{"formula": "Au2Ag9Sb", "sg": "C2/m", "case": "(001) facet, slab: large", "xc": "r2SCAN meta-GGA", "adsorption energy of S by r2SCAN [eV]": 0.18}